Relaxed structures from a DFT study of these cases:
- bulk tetragonal (P4mm) PbZr0.5Ti0.5O3; ordered alloy, stress-free
- bulk CsCl-type RhAl; stress-free
- a shorted capacitor of tetragonal (P4mm) PbZr0.5Ti0.5O3 (001) between Rh-ended RhAl(001) electrodes; 16 cation planes thick, ending in (Zr,Ti)O2 below and PbO above, ordered alloy, CsCl-type RhAl strained to fit the film, abrupt single-domain model

They can include metastable forms, forms that only their symmetry keeps from distorting, and reference structures, such as a clean host or a free molecule. Many lattices were held, and may come from another functional. Learned potentials proposed many of the starting structures, and made any amorphous part.

A periodic stack of film and electrode (12 Al, 48 O, 16 Pb, 16 Rh, 8 Ti and 8 Zr atoms), relaxed in r2SCAN+rVV10 with its third lattice vector free, with forces of up to 0.13 eV/Å left:
108
Lattice="5.6398 0 0 0 5.6398 0 1.4099 1.4099 46.1947" pbc="T T T"
Pb 2.809 2.816 0.08
Pb 5.636 5.629 0.08
O 1.364 1.456 1.657
O 4.273 1.453 1.654
O 1.361 4.181 1.659
O 4.275 4.183 1.657
Ti 5.633 2.813 2.03
Zr 2.816 5.636 1.985
O 5.628 2.808 3.789
O 2.808 5.628 3.969
Pb 2.808 2.808 4.341
Pb 5.628 5.628 4.341
O 1.349 1.446 5.906
O 4.266 1.446 5.906
O 1.349 4.169 5.905
O 4.266 4.169 5.906
Zr 2.808 5.628 6.222
Ti 5.628 2.808 6.283
O 5.628 2.808 8.039
O 2.808 5.628 8.212
Pb 2.808 2.808 8.589
Pb 5.628 5.628 8.589
O 1.349 1.446 10.153
O 4.266 1.446 10.152
O 1.349 4.169 10.153
O 4.266 4.169 10.153
Ti 5.628 2.808 10.53
Zr 2.808 5.628 10.468
O 5.628 2.808 12.287
O 2.808 5.628 12.459
Pb 2.808 2.808 12.839
Pb 5.628 5.628 12.839
O 1.349 1.446 14.404
O 4.266 1.446 14.404
O 1.349 4.169 14.404
O 4.266 4.169 14.404
Zr 2.808 5.628 14.719
Ti 5.628 2.808 14.781
O 5.628 2.808 16.538
O 2.808 5.628 16.71
Pb 2.808 2.808 17.091
Pb 5.628 5.628 17.091
O 1.349 1.446 18.657
O 4.266 1.446 18.656
O 1.349 4.169 18.658
O 4.266 4.169 18.657
Ti 5.628 2.808 19.036
Zr 2.808 5.628 18.972
O 5.628 2.808 20.793
O 2.808 5.628 20.963
Pb 2.808 2.808 21.341
Pb 5.628 5.628 21.341
O 1.349 1.446 22.906
O 4.266 1.446 22.926
O 1.349 4.169 22.884
O 4.266 4.169 22.906
Zr 2.808 5.628 23.224
Ti 5.628 2.808 23.282
O 5.659 2.839 25.04
O 2.767 5.587 25.215
Pb 2.758 2.784 25.573
Pb 5.604 5.578 25.573
O 4.245 1.425 27.005
O 1.33 1.426 27.139
O 4.246 4.15 27.139
O 1.323 4.143 27.216
Ti 5.58 2.76 27.49
Zr 2.782 5.601 27.471
O 5.396 2.577 29.263
O 3.109 5.929 29.443
Pb 2.927 2.665 29.791
Pb 5.485 5.747 29.791
Rh 5.673 2.853 32.348
Rh 2.864 5.684 32.343
Rh 2.864 2.856 32.408
Rh 5.676 5.684 32.408
Al 4.269 1.45 33.839
Al 1.448 1.451 33.836
Al 1.445 4.265 33.829
Al 4.271 4.268 33.836
Rh 2.851 2.857 35.498
Rh 5.674 2.854 35.475
Rh 2.854 5.674 35.458
Rh 5.677 5.671 35.498
Al 1.441 1.441 37.01
Al 4.261 1.441 37.002
Al 1.441 4.261 37.013
Al 4.261 4.261 37.01
Rh 2.853 2.848 38.583
Rh 5.667 2.847 38.569
Rh 2.853 5.673 38.563
Rh 5.668 5.673 38.583
Al 1.436 4.256 40.115
Al 1.438 1.438 40.153
Al 4.257 1.437 40.161
Al 4.258 4.258 40.153
Rh 2.836 2.858 41.602
Rh 5.676 2.856 41.592
Rh 2.834 5.654 41.587
Rh 5.678 5.656 41.602
O 5.704 2.884 43.639
O 2.782 5.602 43.633
O 2.785 2.887 43.662
O 5.707 5.605 43.662
Zr 4.24 1.42 43.951
Ti 1.421 4.241 44.031
O 1.421 4.241 45.788
O 4.23 1.41 45.909

A periodic stack of film and electrode (12 Al, 48 O, 16 Pb, 16 Rh, 8 Ti and 8 Zr atoms), relaxed in r2SCAN+rVV10 with its third lattice vector free, with forces of up to 0.11 eV/Å left:
108
Lattice="5.6398 0 0 0 5.6398 0 1.4099 1.4099 44.8052" pbc="T T T"
Pb 2.52 2.714 0.059
Pb 5.534 5.34 0.059
O 4.257 1.438 1.689
O 1.357 1.471 1.668
O 1.333 4.152 1.688
O 4.291 4.177 1.668
Zr 2.786 5.606 1.844
Ti 5.559 2.739 2.029
O 5.602 2.782 3.795
O 2.811 5.63 3.871
Pb 2.766 2.77 4.223
Pb 5.59 5.586 4.223
O 1.339 1.436 5.84
O 4.256 1.436 5.85
O 1.339 4.159 5.835
O 4.256 4.159 5.84
Zr 2.798 5.618 6.085
Ti 5.618 2.798 6.182
O 5.618 2.798 7.961
O 2.798 5.618 8.101
Pb 2.798 2.798 8.423
Pb 5.618 5.618 8.423
O 1.339 1.436 10.044
O 4.256 1.436 10.044
O 1.339 4.159 10.045
O 4.256 4.159 10.044
Zr 2.798 5.618 10.297
Ti 5.618 2.798 10.384
O 5.618 2.798 12.163
O 2.798 5.618 12.313
Pb 2.798 2.798 12.631
Pb 5.618 5.618 12.631
O 1.339 1.436 14.251
O 4.256 1.436 14.251
O 1.339 4.159 14.251
O 4.256 4.159 14.251
Zr 2.798 5.618 14.504
Ti 5.618 2.798 14.591
O 5.618 2.798 16.37
O 2.798 5.618 16.521
Pb 2.798 2.798 16.838
Pb 5.618 5.618 16.838
O 1.339 1.436 18.458
O 4.256 1.436 18.458
O 1.339 4.159 18.458
O 4.256 4.159 18.458
Zr 2.798 5.618 18.71
Ti 5.618 2.798 18.798
O 5.618 2.798 20.577
O 2.798 5.618 20.727
Pb 2.798 2.798 21.045
Pb 5.618 5.618 21.045
O 1.339 1.436 22.666
O 4.256 1.436 22.666
O 1.339 4.159 22.666
O 4.256 4.159 22.666
Zr 2.798 5.618 22.917
Ti 5.618 2.798 23.008
O 5.618 2.798 24.786
O 2.798 5.618 24.935
Pb 2.798 2.798 25.252
Pb 5.618 5.618 25.252
O 1.342 1.449 26.871
O 4.271 1.451 26.872
O 1.344 4.164 26.871
O 4.269 4.162 26.871
Zr 2.81 5.63 27.123
Ti 5.631 2.811 27.22
O 5.64 2.82 29.019
O 2.826 5.646 29.126
Pb 2.839 2.837 29.433
Pb 5.657 5.659 29.433
O 1.382 1.482 30.982
O 4.299 1.479 30.984
O 1.379 4.199 30.985
O 4.302 4.201 30.982
Ti 5.661 2.841 31.278
Zr 2.841 5.66 31.3
Rh 1.435 1.467 33.182
Rh 4.285 1.466 33.183
Rh 1.431 4.251 33.188
Rh 4.287 4.255 33.182
Al 2.866 2.865 34.606
Al 2.863 5.683 34.625
Al 5.685 5.686 34.606
Al 5.683 2.863 34.676
Rh 1.465 1.459 36.2
Rh 4.28 1.46 36.21
Rh 1.463 4.283 36.207
Rh 4.279 4.285 36.2
Al 2.875 2.876 37.748
Al 5.695 2.875 37.749
Al 5.696 5.695 37.748
Al 2.874 5.694 37.754
Rh 1.469 1.47 39.268
Rh 4.288 1.468 39.29
Rh 1.467 4.287 39.282
Rh 4.29 4.289 39.268
Al 2.892 2.886 40.87
Al 5.7 2.88 40.87
Al 2.885 5.705 40.87
Al 5.706 5.712 40.87
Rh 1.474 1.488 42.255
Rh 4.308 4.294 42.255
Rh 4.284 1.464 42.411
Rh 1.486 4.306 42.362
O 1.592 4.412 44.341
O 4.24 1.42 44.449
